First-principles data

Crystal; Case; Functional; Hirshfeld charge on the V atom [e]; Hirshfeld charge on the tert-butylimido ligand [e]; Least positive Hirshfeld charge on one lone H on the central V [e]; Most positive Hirshfeld charge on one lone H on the central V [e]; Hirshfeld spin population on the V atom; Hirshfeld spin population on the tert-butylimido ligand
gaseous V(NtBu)H3⁻; doublet, anion of: (tert-butylimido)trihydridovanadium; ωB97X-D3(BJ); 0.08; -0.42; -0.24; -0.19; 1.09; -0.10